First-principles data

At the MEAM (force field) level, cubic CoAl3 in Pm-3m, no. 221 (under uniaxial strain of -1.5% in the [111] direction) shows a softest optical mode frequency at q = 0 (negative if unstable) of 187.4 cm-1.

According to PET-OMAD-S (machine-learned potential), monoclinic SnMoO5 in Pm, no. 6 has a softest optical mode frequency at q = 0 (negative if unstable) of -231.7 cm-1.

At the DFT-PBEsol level, cristobalite-type boron arsenate (+0.75% (110) biaxial strain) shows a softest optical mode frequency at q = 0 (negative if unstable) of 197.7 cm-1, a relative permittivity ε_r (electronic contribution, averaged over directions) of 3.082 and a static refractive index n(0) averaged over directions of 1.755. Measurements on unstrained BAsO4 (tetragonal, I-4) find a refractive index of 1.68 (at 589 nm).

According to DFT-PBE, rhombohedral Mg2PCl in R3m, no. 160 (-1.2% (0001) biaxial strain) has a softest optical mode frequency at q = 0 (negative if unstable) of 64.94 cm-1.

According to PET-MAD-S 1.6+D3(BJ) (machine-learned potential), rhombohedral GaAlO3 in R-3, no. 148 has a softest optical mode frequency at q = 0 (negative if unstable) of 185.3 cm-1.

At the DFT-PBEsol level, Ti2CO2 in I-4m2 (+3% uniaxial strain along [100], other dimensions held) shows a softest optical mode frequency at q = 0 (negative if unstable) of 160.2 cm-1.

At the DFT-PBEsol level, Heusler VFe2Al (-4.5% strain along [001], no Poisson relaxation) shows a softest optical mode frequency at q = 0 (negative if unstable) of 252.2 cm-1.

At the PET-OMat-S (machine-learned potential) level, cubic GdLaPt4 in F-43m, no. 216 shows a softest optical mode frequency at q = 0 (negative if unstable) of 42.28 cm-1.

According to DFT-PBE, tetragonal Li2ZnCdP2 in P-4m2, no. 115 has a softest optical mode frequency at q = 0 (negative if unstable) of 86.72 cm-1.

At the PET-MAD-S 1.6+D3(BJ) (machine-learned potential) level, orthorhombic silicon(IV) selenide shows a softest optical mode frequency at q = 0 (negative if unstable) of 51.80 cm-1.

At the PET-OMat-S (machine-learned potential) level, hexagonal HfZrNi6 in P-6m2, no. 187 shows a softest optical mode frequency at q = 0 (negative if unstable) of 106.7 cm-1.

According to PET-OMAD-S (machine-learned potential), alpha-Ti in P63/mmc (+1.5% uniaxial strain along [0001]) has a softest optical mode frequency at q = 0 (negative if unstable) of 128.4 cm-1.

At the CHGNet 0.3.0 (machine-learned potential) level, CuAu-ordered InGaSb2 in P-4m2 (-0.5% biaxial strain in the (001) plane) shows a softest optical mode frequency at q = 0 (negative if unstable) of 38.28 cm-1.

According to MACE-MPA-0 (machine-learned potential), orthorhombic CaAl2ZrO6 in Imm2, no. 44 has a softest optical mode frequency at q = 0 (negative if unstable) of -163.2 cm-1.

At the MACE-MPA-0 (machine-learned potential) level, trigonal Zn6SSe4Te in P3m1, no. 156 shows a softest optical mode frequency at q = 0 (negative if unstable) of 27.79 cm-1.

According to DFT-PBE, cubic TiMoRe2 in Fm-3m, no. 225 (-3% (110) biaxial strain) has a softest optical mode frequency at q = 0 (negative if unstable) of 172.8 cm-1.

At the DFT-PBEsol level, AlF3 in Pm-3m (+1.5% uniaxial strain along [001]) shows a softest optical mode frequency at q = 0 (negative if unstable) of 206.4 cm-1, a relative permittivity ε_r (electronic contribution, averaged over directions) of 1.915, a static refractive index n(0) averaged over directions of 1.384 and an optical birefringence (extraordinary minus ordinary) of 0.004. Experiment gives unstrained AlF3 (R-3c) a refractive index of 1.35 (at 500 nm).

At the DFT-PBEsol level, hexagonal MgZnNF in P-6m2, no. 187 shows a softest optical mode frequency at q = 0 (negative if unstable) of 135.6 cm-1.

At the SevenNet-0 (machine-learned potential) level, hexagonal NaPt3C in P6/mmm, no. 191 shows a softest optical mode frequency at q = 0 (negative if unstable) of -141.8 cm-1.

According to r²SCAN+D3(BJ), trigonal MgZn3S4 in P3m1, no. 156 (-1.5% (0001) biaxial strain) has a softest optical mode frequency at q = 0 (negative if unstable) of 51.24 cm-1.

According to DFT-r2SCAN, trigonal Te in P3221 has a softest optical mode frequency at q = 0 (negative if unstable) of 83.87 cm-1.

At the PET-OMat-S (machine-learned potential) level, triclinic Al4PAsSb2 in P1, no. 1 shows a softest optical mode frequency at q = 0 (negative if unstable) of 52.78 cm-1.

According to GFN1-xTB (tight binding), fluorite-type cobalt disilicide (+1.2% (001) biaxial strain) has a softest optical mode frequency at q = 0 (negative if unstable) of 287.8 cm-1.

At the PET-OMat-S (machine-learned potential) level, an atomically thin sheet of lead monoselenide (in the SnSe lattice) shows a softest optical mode frequency at q = 0 (negative if unstable) of 36.59 cm-1.